At the r²SCAN level, Cu2Au2Si in Fmm2 shows an Au quadrupolar coupling magnitude of 167 MHz, a highest-frequency Au NQR line of 85.4 MHz and an asymmetry parameter of the electric field gradient at Si of 0.18.